We ran AM05 on monoclinic Y$_6$Sb$_3$Te$_2$Se (C2/m, #12) (remark: doubtful: it includes the strain energy of another functional's geometry) and found that its energy relative to the composition-weighted average of Y$_2$SbTe and Y$_2$SbSe in their P4/mmm forms is -3.966 meV per atom.